Simulation summary

C4H20Cl6Ir2O6 (#2), +0.8% biaxial strain in the (001) plane by rVV10 => mean atomic volume 11.2 Å³/atom
PtSi4 (#68), at 7.5 GPa by r2SCAN meta-GGA => mean atomic volume 14.6 Å³/atom
Cu2SO3 (#14), +1.6% biaxial strain in the (010) plane by r2SCAN meta-GGA => mean atomic volume 11.6 Å³/atom
BiAgRbCs (#40) by MS0 => mean atomic volume 42.9 Å³/atom